Simulation summary

DFT (r2SCAN) run on NaLiC2N2 [Pmc21] finished: ΔEf = -0.34 eV/atom